When the etch step (*C)2(*CH)CH + H2O(g) → (*C)2(*CH)C(OH) + H2(g) (H2O replacing H) on diamond(100)-(2×1), with one H on each dimer atom (1.01 nm² cell) is calculated with r²SCAN+rVV10 (remark: its k-points omit Γ, so the gap may be too wide), the lowest unoccupied eigenvalue of the reacted slab, referenced to the vacuum level, with no gas-phase products present is -0.37 eV.
We ran HSE06-D3(BJ)//r²SCAN+rVV10 on the etch step (*O)Si(OH)3 + H2O(g) → *OH + Si(OH)4(g) (H2O breaking the last Si-O back bond; once the site has reacted with 2 H2O) on amorphous SiO$_{2}$ surface with 1.4 free OH/nm² (at the Si that starts bonded to O at 1.62, O at 1.63, O at 1.63 and O at 1.64 Å, whose 1.64 Å bond breaks, 1.45 nm² cell) (remark: one patch of a glass that a learned potential made; one site of one small amorphous model; the surface is metastable, as it has a lower form) and found that its lowest unoccupied eigenvalue of the reacted slab, referenced to the vacuum level, with no gas-phase products present is -1.64 eV.
When the reaction O-H* + Ti(NMe2)4 → O-Ti(NMe2)3* + HNMe2 (first ligand exchange) on OH/H-terminated Si(100)-(2×1) (one of each per dimer, all OH on the same side of the dimer row) (1.18 nm² cell) is calculated with r²SCAN+rVV10 (remark: its k-points omit Γ, so the gap may be too wide), the vacuum-aligned lowest empty level of the slab after reaction and purge of any gaseous product is -2.79 eV.
We ran HSE06-D3(BJ)//r²SCAN+rVV10 on the reaction N-SiMe(NMe2)2* + NH3 → N-SiMe(NH2)(NMe2)* + HNMe2 (co-reactant's ligand exchange; following N-H* + SiMe(NMe2)3 → N-SiMe(NMe2)2* + HNMe2; the grafted Si is bonded to one NH of the surface) on NH$_{2}$/NH-terminated β-Si$_{3}$N$_{4}$(0001) (6.0 and 6.0 nm⁻², respectively) (1.50 nm² cell) and found that its vacuum-aligned lowest empty level of the slab after reaction and purge of any gaseous product is -0.83 eV.
We ran r²SCAN+rVV10 on the etch step (*Ge)2(*SiH)Ge(OH) + H2O(g) + H2O(g) → (*Ge)(*SiH)Ge(OH)2 + *GeH + H2O(g) (H2O breaking the Ge-Ge back bond, with a second H2O as the proton's relay) on (2×1) Si$_{0.5}$Ge$_{0.5}$(100) with one hydrogen atom chemisorbed on each atom of the surface dimers (1.22 nm² cell) (remark: its k-points omit Γ, so the gap may be too wide; one random arrangement of the alloy) and found that its lowest unoccupied eigenvalue of the reacted slab, referenced to the vacuum level, with no gas-phase products present is -3.29 eV.
When the reaction Al(CH3)3(g) + H* → Al(CH3)2* + CH4(g) (exchange with a surface group; the two bonds swap partners) at a surface Si atom on hydrogen-covered (11$\bar{2}$0) surface of 4H-SiC (1.07 nm² cell) is calculated with HSE06-D3(BJ)//r²SCAN+rVV10 (remark: its k-points omit Γ, so the gap may be too wide), the vacuum-aligned lowest empty level of the slab after reaction and purge of any gaseous product is -1.71 eV.
When the etch step (*Ge)GeH(OH)2 → *GeH + Ge(OH)2(g) (Ge(OH)2 leaving) on H-terminated Ge(111) (one H per surface Ge atom) (1.25 nm² cell) is calculated with r²SCAN+rVV10 (remark: its k-points omit Γ, so the gap may be too wide), the lowest unoccupied eigenvalue of the reacted slab, referenced to the vacuum level, with no gas-phase products present is -3.20 eV.
When the reaction O-H* + Nb(OEt)5 → O-Nb(OEt)4* + EtOH (first ligand exchange) on hydroxylated α-phase Al$_{2}$O$_{3}$(0001) at 15.3 bridging OH per nm² (1.37 nm² cell) is calculated with HSE06-D3(BJ)//r²SCAN+rVV10, the vacuum-aligned lowest empty level of the slab after reaction and purge of any gaseous product is -1.10 eV.